Computed values

gas-phase dissociation In(C5Me5)Me2 → InMe2 + C5Me5 / B2GP-PLYP-D3(BJ)//ωB97X-D3(BJ) (remark: not checked against measurements) / bond dissociation energy at 0 K: 2.48 eV
the gas-phase dissociation Fe(chd)(CO)2 → Fe(chd)(CO) + CO, chd: 1,3-cyclohexadiene / B2GP-PLYP-D3(BJ)//ωB97X-D3(BJ) (remark: not checked against measurements; a ground state's spin is unsure) / bond dissociation energy at 0 K: 2.26 eV
the gas-phase dissociation CoCl2Br → CoClBr + Cl / CCSD(T)//ωB97X-D3(BJ) (remark: not checked against measurements; some of this molecule's thresholds have a large triples correction) / bond dissociation energy at 0 K: 1.86 eV
gas-phase dissociation InH2(iPr) → InH2 + iPr / CCSD(T)//ωB97X-D3(BJ) (remark: not checked against measurements) / bond dissociation energy at 0 K: 2.36 eV
removal of CO from gaseous Rh(CO)3 to leave Rh(CO)2 / CCSD(T)//ωB97X-D3(BJ) (remark: not checked against measurements) / bond dissociation energy at 0 K: 1.36 eV
the gas-phase dissociation SiHFClBr → SiHFBr + Cl / ωB97M-V//ωB97X-D3(BJ) (remark: not checked against measurements) / bond dissociation energy at 0 K: 4.88 eV
gas-phase dissociation TeMe2 → TeMe + CH3 / CCSD(T)//ωB97X-D3(BJ) (remark: not checked against measurements) / bond dissociation energy at 0 K: 2.19 eV
removal of CO from gaseous Ru(CO)(PF3) to leave Ru(PF3) / r2SCAN-D4//ωB97X-D3(BJ) (remark: not checked against measurements; a ground state's spin is unsure) / bond dissociation energy at 0 K: 2.16 eV